am-InGaZnO₄ with a surface OH concentration of 6.9 per nm², surface In atom (bonded to 4 O, and to O of the adsorbate; 1.4 Å below the adsorbate-free surface's top heavy atom) beside reacted CO2 (turned into CHO3 (with OH from the slab, on In and Zn)), adsorbate coverage of 0.86 per nm² by r2SCAN ΔSCF on r2SCAN+rVV10 geometries (remark: its lab check passed, but had no case like this; one small patch, and a learned potential made the glass; the surface is metastable, as it has a lower form; other products may be lower) → EB(In 3d5/2) − EB(substrate In 3d5/2) 0.84 eV, In 3d5/2 BE shift from the substrate line (initial-state part only) 0.53 eV, final-state (screening) contribution to the In 3d5/2 binding energy shift from the substrate line 0.31 eV
fluorinated bixbyite In2O3(111), with 3.4 bridging F per nm², surface In atom (bonded to 3 O and 3 F; 1.5 Å below the surface's top heavy atom) by HSE06 ΔSCF on r2SCAN+rVV10 geometries (remark: its lab check passed, but had no case like this) → EB(In 3d5/2) − EB(substrate In 3d5/2) 0.99 eV
α-cristobalite SiO2(101) with 4.9 single silanols per nm², In atom (in C6H20InN3; bonded to 3 N, and to 2 O of the surface) of reacted In(NMe2)3 (turned into C6H20InN3 (with H2 from the slab, on O)), coverage 0.61 per nm² by HSE06 ΔSCF on r2SCAN+rVV10 geometries (remark: not checked against measurements; other products may be lower) → core-level In 3d5/2 binding-energy shift (relative to In bonded to 3 N in gaseous In(NMe2)3) 0.56 eV
bare InP(110), surface In atom (bonded to 3 P, and to O of the adsorbate; 0.5 Å below the adsorbate-free surface's top heavy atom; one of 2 alike) beside the adsorbed product of the step MoO2Cl2 → MoO2Cl* + Cl*, coverage 0.68 per nm² by r2SCAN ΔSCF on r2SCAN+rVV10 geometries (remark: its lab check passed, but had no case like this; the product may have lower forms) → EB(In 3d5/2) − EB(substrate In 3d5/2) 0.06 eV, In 3d5/2 BE shift from the substrate line (initial-state part only) -0.16 eV, final-state (screening) contribution to the In 3d5/2 binding energy shift from the substrate line 0.22 eV